Simulation summary

Calculations on the iron aluminum germanide FeAlGe (space group I4mm) with r2SCAN meta-GGA yield a shear modulus of 84 GPa and a Young's modulus of 209 GPa.

With r2SCAN meta-GGA, we obtain for V15Si8O52(AsO4) (space group R3) a formation energy of -2.5 eV/atom.

Calculations on HfZrAu2Ga2 intermetallic (space group P-6m2) with r2SCAN+rVV10 yield an elongation of the equilibrium shape of 1, a flatness of the equilibrium shape of 1.11, a share of the equilibrium shape on its main form of face of 38 %, a mean surface energy of the equilibrium shape of 2.02 J/m², a formation energy of a 5 nm particle of -0.365 eV per atom and a sphericity of the equilibrium shape of 0.97.

Calculations on interstitial fluorine (F_{i}) in barium scandium oxide Ba5Sc6O14 (space group Cmc2_1) with r2SCAN, against HSE06's band edges yield a defect's donor level, below the conduction-band bottom of 3.74 eV, a defect's acceptor level, above the valence-band top of 1.32 eV and a defect's deepest level, from the nearer band edge of 1.32 eV.

With the study of a defect (r2SCAN, against HSE06's band edges, with one trapped carrier's self-interaction removed), we obtain for interstitial Li in LuAlO3 (space group Pnma) a defect's formation energy in mid-gap, under the growth that favours it of 2.22 eV and an interstitial's formation energy in mid-gap, from its element of 1.55 eV.

Calculations on the (111) surface of barium lutetium telluride BaLu2Te4 (space group Pnma) with r2SCAN+rVV10 yield a surface energy of 0.7 J/m2.

Calculations on SrNi2(AsO4)2 (space group I4_1cd) with r2SCAN+U yield a density of 5.27 g/cm³ and an energy above competing phases of -19 meV/atom.

Calculations on HgZn15Si8O32(010) surface (space group P1) with r2SCAN meta-GGA yield a surface energy of 0.9 J/m2.

Calculations on a neutral oxygen vacancy (V_{O}) in indium molybdenum oxide In2MoO6 (space group P4_2/mnm) with r2SCAN meta-GGA (remark: unsure) yield a change of the net moment by a vacancy of 0.00 μB.

Calculations on ScGa7N8 (space group Cm) with r2SCAN meta-GGA yield an electronic permittivity by r2SCAN of 5.61.

With r2SCAN+rVV10, we obtain for Sr3Pb2Bi2Te2S6 (space group P-3m1) a density of 5.98 g/cm³ and a cohesive energy of 3.99 eV/atom.

With HSE06 hybrid DFT, we obtain for Ag16Al7SbB8O32 (space group I-4) a calculated band gap with spin-orbit coupling of 1.18 eV, a density of 6.13 g/cm³ and an energy above competing phases of 124 meV/atom.